Calculated properties

We ran GGA-PBE on a free-standing 2D crystal of TeO2 and found that its ionization potential is 6.08 eV. When a free-standing 2D crystal of ZrSnS4 is calculated with r²SCAN, the ionization potential is 6.94 eV. We ran HSE06@PBE on a sheet of GeBiSbS4 (+0.5% biaxial strain in its plane) (remark: doubtful) and found that its ionization potential is 6.02 eV. When a free-standing 2D crystal of GeBiSbTe4 (+2% in-plane uniaxial strain perpendicular to the shortest lattice vector, other dimensions fixed) is calculated with GGA-PBEsol (remark: doubtful), the ionization potential is 5.31 eV. When a free-standing 2D crystal of Sc2SeTe2 is calculated with GGA-PBE (remark: doubtful), the ionization potential is 5.40 eV. When a sheet of ZrTiSeS3O2 (+4% biaxial strain in its plane) is calculated with LDA (remark: doubtful), the ionization potential is 5.84 eV. We ran HSE03 on a free-standing 2D crystal of BiTeI (remark: doubtful) and found that its ionization potential is 6.23 eV. We ran r²SCAN on a free-standing 2D crystal of NbWReS6 (biaxially strained in plane by +1.2%) and found that its ionization potential is 5.82 eV.